DFT (PBEsol) run on CsKGe₂Cl₆ (space group P4/mmm), at 6 GPa finished: volume change = -13.20 %
DFT (PBEsol) run on AlYO₃ (space group P3m1), at 2 GPa finished: volume change = -2.334 %
rev-vdW-DF2 run on AlB5N4P2 (space group P3m1), at 1 GPa finished: volume change = -7.494 %
DFT (PBE) run on Rb3Na2Br5 (space group I4/mmm), at 8 GPa finished: volume change = -26.48 %
DFT (PBEsol) run on gamma-TiCu, at 20 GPa finished: volume change = -10.35 %
rev-vdW-DF2 run on MoPI (space group P6̄m2), at 4 GPa finished: volume change = -5.790 %
DFT (PBE) run on TiTaCSi (space group R3m), at 4.5 GPa finished: volume change = -2.356 %
rev-vdW-DF2 run on MnPSe₃ (space group R3̄), at 4 GPa finished: volume change = -10.06 %
r2SCAN meta-GGA run on ZrVN2 (space group R-3m), at 4 GPa finished: volume change = -1.389 %
DFT (PBEsol) run on ordered Ge₀.₅Si₂.₅N₄ (space group I4̄), at 12 GPa finished: volume change = -4.346 %
DFT (PBE) run on ordered MgS₀.₅Se₀.₅ (space group P3m1), at 2 GPa finished: volume change = -3.649 %
r2SCAN meta-GGA run on tetragonal PdS, at 3 GPa finished: volume change = -2.233 %
r2SCAN meta-GGA run on In₂AlP₂As (space group P3m1), at 6 GPa finished: volume change = -7.014 %
rev-vdW-DF2 run on InBNAs (space group P3m1), at 1 GPa finished: volume change = -1.967 %
DFT (PBE) run on CdS (space group P6₃mc), at 3 GPa finished: volume change = -4.887 %
PBE+D3(BJ) run on YVN₂Br₂ (space group R3m), at 1.5 GPa finished: volume change = -3.187 %